Computed values

formula; symmetry; theory; mass density [g/cm³]; cohesive energy Ec [eV per atom]
perovskite SrHfS3; Pnma; r2SCAN+rVV10; 5.23; 5.68